Simulation summary

- 4H-carborundum, Ru dopant on a Si site, 4H polytype, charge +1, spin 1/2, on the hexagonal site of Si, about C1 symmetry, nucleus: C with 3 Si at 1.90 to 1.91 Å and 1 Ru at 1.95 Å, 1.95 Å from the atom with the most spin, mean of 3 alike: DD-PBE0 on HSE06 geometries (remark: sensitive to the k-mesh) ¹³C Fermi contact term a -9.35 MHz, b(¹³C) (where A∥ = a + 2b) 3.87 MHz, atomic spin population (Voronoi partitioning) 0.024 electrons
- C (carbon) (space group Fd-3m, No. 227), Si-vacancy complex (Si_C–V_C), charge -1, spin 1/2, about C2h symmetry, nucleus: C with 3 C at 1.52 to 1.56 Å and 1 Si at 1.95 Å, 2.68 Å from the atom with the most spin, mean of 2 alike: DD-PBE0 on HSE06 geometries ¹³C Fermi contact term a -7.48 MHz, b(¹³C) (where A∥ = a + 2b) -0.36 MHz, atomic spin population (Voronoi partitioning) -0.003 electrons